AM05 run on Mg3ZnSe4 (P-43m) finished: volume = 26 Å³ per atom
MACE-MPA-0 (machine-learned potential) run on In2CS (P3m1) finished: volume = 21 Å³ per atom